Calculated properties

r2SCAN on r2SCAN+rVV10 geometries predicts that a surface Si atom (bonded to H and 2 Si, and to F of the adsorbate; 0.1 Å above the adsorbate-free surface's top heavy atom; one of 2 alike) beside reacted XeF2 (split into Xe (with no bond to the surface) and 2 × F (on Si)) on Si(100)-(2×1), with one H on each dimer atom (coverage 0.85 per nm²) (remark: other products may be lower) has a Bader charge of Si (ground state) of 1.36 e, a Bader charge of Si (with the core hole, counting its charge) of 0.46 e and a range of the initial-state Si 2p3/2 shifts over the like atoms (highest less lowest) of 0.08 eV.
r2SCAN on r2SCAN+rVV10 geometries predicts that a surface Si atom (bonded to F and 3 O; 1.6 Å below the surface's top heavy atom; one of 4 alike) of amorphous SiO2 with 4.1 F atoms/nm² (remark: one small patch, and a learned potential made the glass; the surface is metastable, as it has a lower form) has a Bader charge of Si (ground state) of 3.25 e, a Bader charge of Si (with the core hole, counting its charge) of 3.55 e and a range of the initial-state Si 2p3/2 shifts over the like atoms (highest less lowest) of 0.20 eV.
r2SCAN on r2SCAN+rVV10 geometries predicts that a Si atom (in SiH; bonded to H, and to 4 Ni and Si of the surface) of reacted SiH2 (split into SiH (on Ni and Si) and H (on Ni)) on bare NiSi(010), in the setting Pnma, whose b is the shortest axis (coverage 0.89 per nm²) (remark: the thin slab distorts; the surface is metastable, as it has a lower form; other products may be lower) has a Bader charge of Si (ground state) of 1.07 e, a Bader charge of Si (with the core hole, counting its charge) of 0.12 e and an adsorbate's gain of Bader electrons with the core hole (which overstates the charge transfer) of 1.61.
r2SCAN gives S on N's site in β-Si3N4 in P63/m (charge +1, on the N site with 3 Si at 1.73 Å) a Bader charge of Si (mean over 3 atoms 2.1 Å from the defect's centre) of 3.03 e, a Bader charge of N (mean over 5 atoms 2.9 Å from the defect's centre) of -2.31 e, a Bader charge of N (mean over 6 atoms 3.0 Å from the defect's centre) of -2.31 e and a Bader charge of Si (one atom 3.4 Å from the defect's centre) of 3.08 e.